DFT results

When an O atom (bonded to 3 In and 1 Zn at 1.98 to 2.25 Å) in amorphous InGaZnO4 of low density (5.53 g/cm³) (defect-free, quenched sample 5) is calculated with r²SCAN with semicore states (remark: such values missed their lab check; a learned potential made the glass), the ¹⁷O C_Q is 1.54 MHz.